Q: What does r2SCAN+rVV10 give for SrCoTeO5 (C2/c, #15)?
A: The net magnetic moment μ is 0.4 μB/atom.